ordered Mg<sub>0.5</sub>Zn<sub>0.5</sub>O in R3m, +0.8% biaxial strain in the (0001) plane / DFT (PBE) / strain normal to the (0001) plane: -0.542 %
Hg<sub>3</sub>SnSe<sub>2</sub>Te<sub>2</sub> in Pmmm / PET-MAD-S 1.6 (machine-learned potential) / shear modulus (Hill average): 17.37 GPa / Young's modulus (Hill average): 47.01 GPa / Poisson's ratio (Hill average): 0.353 / longitudinal speed of sound in a polycrystal: 2.962 km/s / transverse speed of sound in a polycrystal: 1.410 km/s / elastic Debye temperature: 157.5 K